Calculated properties

With HSE, we obtain for Rh on Hf's site in monoclinic HfO2 (space group P21/c) (charge 0, spin 1/2, about C1 symmetry) a net spin on all the Hf atoms of 0.01 electrons, a net spin on all the O atoms of 0.24 electrons and a net spin on all the Rh atoms of 0.76 electrons.

With HSE, we obtain for La on Hf's site in HfSiO4 (space group I41/amd) (charge 0, spin 1/2, about C1 symmetry) (remark: the defect's images may have set the spin's place) a net spin on all the Hf atoms of -0.02 electrons, a net spin on all the La atoms of 0.00 electrons, a net spin on all the O atoms of 1.03 electrons and a net spin on all the Si atoms of -0.01 electrons.

With PBEsol on HSE06 geometries, we obtain for substitutional W on the Hf site in ordered Hf0.5Zr0.5O2 (space group Pc) (polar orthorhombic phase, Hf and Zr in alternate (001) planes, charge 0, spin 1, about C1 symmetry) a net spin on all the Hf atoms of 0.05 electrons, a net spin on all the O atoms of 0.47 electrons, a net spin on all the W atoms of 1.38 electrons and a net spin on all the Zr atoms of 0.10 electrons.